Simulation summary

HSE06 run on O vacancy close to the SiO2/Al0.25Ga0.75N interface for the two polar orientations of Al0.25Ga0.75N, 5.9 Å into the amorphous SiO2 from interface 1, the metal face, (0001), of Al0.25Ga0.75N against SiO2, total charge 0, reaction: among the atoms of Si-Si + a free H atom, a step that forms Si-H (remark: one path at one site in one model; the start was held apart, and is no minimum; not checked against measurements) finished: energy of the initial state relative to the neutral site alone and an isolated H atom = 0.12 eV
r2SCAN+rVV10 run on vacant O site near the amorphous SiO2/monolayer MoS2 interface, 4.5 Å into the amorphous SiO2 from interface 1, total charge 0, reaction: Si-Si + a free H atom → Si• + H-Si, or a bridge of H (remark: one path at one site in one model; may include a change elsewhere in the stack; the start was held apart, and is no minimum; not checked against measurements) finished: energy of the initial state relative to the neutral site alone and an isolated H atom = -0.10 eV